Computed values

[Zr(OH)2(H2O)6]²⁺ in aqueous solution, dodecahedral, S = 0 | B3LYP-D4/C-PCM with 12 explicit outer waters | mean bond length from Zr to hydroxide: 2.070 Å | mean bond length from Zr to water: 2.302 Å | mean number of hydrogen bonds donated to the outer waters: 11 | mean number of hydrogen bonds accepted from the outer waters: 3